DFT results

Crystal  Space group  System  Method  Remark  Result
ZrTaAlC  P63mc  O substituting for C, 12.5% O  r2SCAN  -  DOS within ~0.4 eV of EF 0.324 states/eV per atom
(001)-oriented monoclinic Ba₂N₃Ta surface  C2/c  film thickness 13.2 Å  r²SCAN+SOC  doubtful: it includes the strain energy of another functional's geometry  specific surface energy 0.74 J/m^2